DFT results

r²SCAN predicts that an O atom (bonded to 2 In and 2 Zn; 3.95 Å from the defect) at interstitial H (charge -1; as a hydroxyl; nearest metals Zn at 2.1 Å, Ga at 2.4 Å, In at 2.5 Å, Zn at 2.6 Å and Zn at 2.7 Å) in amorphous InGaZnO4 (remark: not checked against measurements; a learned potential made the glass; metals trap two of the electrons, and in HSE06 such forms are almost never as stable as charge +1; includes a lasting rearrangement of the glass; without the cell's charged background, about 0.2 eV higher per unit of positive charge; with the core hole its sign may differ) has an O 1s binding energy shift in the initial-state approximation, relative to the O mean in the pristine film of 0.92 eV and an initial-state O 1s core-level shift (CLS) from the same atom's binding energy in the pristine structure of 0.33 eV.